Calculated properties

| Crystal | Symmetry | Theory | Remark | Density of states within about 0.2 eV of the Fermi level [states/eV per atom] |
|---|---|---|---|---|
| cubic SnMn2W | Fm-3m | r²SCAN | doubtful | 0.202 |